DFT results

[r²SCAN+rVV10] initially bare rutile SnO2(110), after adsorbing 4.7 HF per nm², 1.29 nm² cell (remark: sensitive to the slab's thickness): surface-modification-induced change in vacuum level relative to the electrostatic potential at the slab center = 0.22 eV
[r²SCAN+rVV10] a free-standing (111) film of 10 cation layers cut from polar orthorhombic (Pca21) Hf0.5Zr0.5O2, polar axis c, Hf and Zr in alternate planes, with 1 × (F⁻ added on the positive face and O replaced by F on the negative face) per 45 Å² cell (remark: not checked against measurements): surface energy per unit area (mean of both faces, relative to the crystal and free HF and H2O at 0 K) = 1.1 J m-2, energy above the monoclinic bulk (space group P21/c), with HF and H₂O referenced to the free molecules at 0 K = 188.8 meV per cation, energy of the parent bulk crystal relative to the bulk monoclinic (P21/c) phase = 38.7 meV per cation, total-energy change from the pristine slab per charge pair introduced at the surfaces, with HF as reactant and H₂O as product (negative = exothermic) = -4.295 eV, ΔE_vac (P+ surface minus P− surface) = 0.83 eV, shift in bulk-based ionization potential from the bare-slab value (averaged over both surfaces) = 0.10 eV